Simulation summary

Within DFT-PBE, ZrTaN2(11-20) surface in P-6m2 (9.2 Å film) is found to have a nearest-neighbor distance averaged over all atoms of 2.144 Å, a distance between the top and bottom atomic planes of the slab of 7.726 Å and a separation of the closest pair of atoms of 2.014 Å.